| crystal | symmetry | system | functional | result |
|---|---|---|---|---|
| Bi2SSeTe | P21/m, no. 11 | - | rev-vdW-DF2 | energy of formation -0.35 eV per atom |
| TaSn2SSe5 | Cm, no. 8 | point defect V_Se^× (site 3 of 5), 27-atom supercell | HSE06+D3(BJ) | density of states within about 0.4 eV of the Fermi level 0.240 states/eV per atom |